DFT-r2SCAN run on SnS₂, 2D slab finished: ionization energy = 7.12 eV
rSCAN run on In₃GaTe₄, 2D slab, -1.5% uniaxial strain along a shortest lattice vector (remark: doubtful) finished: ionization energy = 5.71 eV
DFT-PBEsol run on WS₂, 2D slab, +1% biaxial strain in its plane finished: ionization energy = 5.78 eV
DFT-PBEsol run on In₂SeS, 2D slab (remark: doubtful) finished: ionization energy = 6.10 eV
DFT-PBEsol run on AgP₂BiSe₆, 2D slab (remark: doubtful) finished: ionization energy = 5.68 eV
DFT-r2SCAN run on Al₂TeSe, 2D slab (remark: doubtful) finished: ionization energy = 5.71 eV
DFT-r2SCAN run on CdSn₅O₆, 2D slab, -0.8% biaxial strain in its plane (remark: doubtful) finished: ionization energy = 4.99 eV
DFT-HSE06 run on SnMoS4, sheet, +0.8% biaxial strain in its plane finished: ionization energy = 6.12 eV
TASK run on Mo₂S₂SeTe, 2D slab (remark: doubtful) finished: ionization energy = 5.78 eV
DFT-HSE06 run on AgF, 2D slab, -2% biaxial strain in its plane finished: ionization energy = 7.29 eV
DFT (LDA) run on AlSe, 2D slab finished: ionization energy = 6.07 eV
DFT-PBEsol run on PbI₂, 2D slab, -1% biaxial strain in its plane finished: ionization energy = 6.27 eV
HSE06@PBE run on AgAs₂BiSe₆, 2D slab, on the lattice of AgP2BiSe6 (remark: doubtful) finished: ionization energy = 6.14 eV
rVV10 run on AuF, 2D slab, on the lattice of TlF finished: ionization energy = 7.04 eV
DFT-r2SCAN run on Sn4Se3Te, sheet finished: ionization energy = 4.57 eV
DFT-r2SCAN run on Sn₂SeTe, 2D slab finished: ionization energy = 4.41 eV